DFT results

We ran r2SCAN on r2SCAN+rVV10 geometries on intact adsorbed AlMeCl2 on silylated SiO<sub>2</sub> (α-cristobalite, (101) face) with 2.4 –OSi(CH₃)₃ and 2.4 residual OH per nm² (coverage 0.61 per nm²) (remark: one of several forms of this termination) and found that its adsorbate-induced vacuum level shift relative to the adsorbate-free surface is 0.40 eV. We ran r2SCAN on r2SCAN+rVV10 geometries on intact adsorbed thiophene on pristine monoclinic HfO<sub>2</sub>(-111) (coverage 0.76 per nm²) and found that its adsorbate-induced vacuum level shift relative to the adsorbate-free surface is -0.49 eV. When reacted AlMe3 (split into C2H6AlBr (with Br from the slab, with no bond to the surface) and CH3 (on Si)) on Br-terminated Si(100)-(2×1) (one Br per dimer atom) (coverage 0.85 per nm²) is calculated with r2SCAN on r2SCAN+rVV10 geometries (remark: other products may be lower), the adsorbate-induced vacuum level shift relative to the adsorbate-free surface is -0.06 eV.